| compound | symmetry | case | theory | result |
|---|---|---|---|---|
| GeC | P21/m | at 2.5 GPa | DFT (r2SCAN) | cell volume per atom 11.8 Å³ per atom |
| SrClI | C2/m, #12 | cell parameters taken from CaClI | HSE06+D3(BJ) | calculated band-gap energy 5.00 eV |